First-principles data

Task: estimate the r2SCAN with HSE06's shift result for amorphous Ge27Se57S16 (remark: a learned potential made the glass; this method failed a lab check: Tauc gap, between like materials).
Answer: calculated Tauc gap energy ET 1.936 eV

Q: What does HSE06 hybrid DFT give for a cobalt interstitial (Co_i) in a-Si0.3333O0.6667 (remark: this method missed its lab check; a learned potential made the glass; HSE06 spreads holes too much in silica)?
A: The σ of the vertical level E − EV over sites, q = +2 → +1 is 0.32 eV, the σ of the vertical level E − EV over sites, q = +1 → +2 is 0.19 eV, the σ of the vertical level E − EV over sites, q = +1 → 0 is 0.12 eV and the σ of the vertical level E − EV over sites, q = 0 → +1 is 0.62 eV.

Task: estimate the r2SCAN+rVV10 result for a-Si0.46C0.54 (ρ = 2.598 g/cm³) (remark: a learned potential made the glass; the glass is under strong stress; this method failed its lab check; its conductivities tend to be low).
Answer: vibrational thermal conductivity at 100 K in the Allen–Feldman model 0.525 W/(m·K), vibrational thermal conductivity at 150 K in the Allen–Feldman model 0.833 W/(m·K), vibrational thermal conductivity at 200 K in the Allen–Feldman model 1.05 W/(m·K), vibrational thermal conductivity at 250 K in the Allen–Feldman model 1.20 W/(m·K), vibrational thermal conductivity at 400 K in the Allen–Feldman model 1.42 W/(m·K) and vibrational thermal conductivity at 500 K in the Allen–Feldman model 1.49 W/(m·K)

Q: What does r2SCAN+rVV10 give for a-Al0.68Y0.32O1.5 (remark: a learned potential made the glass)?
A: The harmonic phonon specific heat at 500 K is 0.755 kJ/(kg K) and the harmonic phonon specific heat at 600 K is 0.789 kJ/(kg K).